{"compound": "a-InGaZnO4 cooled at a rate of 270 × 10¹² K/s", "system": "Ga atom (bonded to 4 O; 3.49 Å from the defect) at an O vacancy (charge +2; the missing O was bonded to 2 In and 2 Zn; nearest metals In at 2.4 Å, Zn at 2.4 Å, In at 2.4 Å, Zn at 2.5 Å and Zn at 3.2 Å)", "method": "r2SCAN", "remark": "such values missed their lab check; a learned potential made the glass", "NQCC C_Q for Ga-71 [MHz]": 21.7, "EFG tensor asymmetry": 0.65}